First-principles data

GGA-PBEsol predicts that the (0001) facet of Ti₂V₄W₃ in No. 164 (8.0 Å film) has a N(E) within ~0.2 eV of EF of 1.280 states/eV per atom. GGA-PBEsol gives neutral N_Ga (site 1 of 3) in Ga₃Al₃NAs₅ in No. 6 (24-atom cell) a N(E) within ~0.4 eV of EF of 0.107 states/eV per atom. GGA-PBEsol gives neutral Ga_C (site 2 of 2) in Ti₅Ga₂C₃ in No. 166 (40-atom cell, from the pure elements) a formation energy E_f of 5.0 eV. GGA-PBEsol predicts that Si_Bi in KLi₆BiO₆ in No. 166 (1 in 4) has a total spin moment ms of the cell of 0.999 μ_B and a largest single-site spin moment (m_max) of 0.124 μ_B. r2SCAN+SOC gives the (1 0 0) facet of SrZnGa₂Sn in No. 44 (4.5 Å film) a computed energy gap of 0.0 eV. rVV10 predicts that Ba substituting for Ti in tetragonal SrTiO3 in I4/mcm (1 in 8) (remark: doubtful: it includes the strain energy of another functional's geometry) has a substitution energy E_sub of 9.4 eV. MACE-MPA-0 (machine-learned potential) gives Mg₂WPd₉ in No. 123 a volume of 16 Å³ per atom. HSE predicts that Cl_O in spinel nickel germanate (1 in 32) (remark: doubtful: it includes the strain energy of another functional's geometry) has a substitution energy E_sub of 4.2 eV.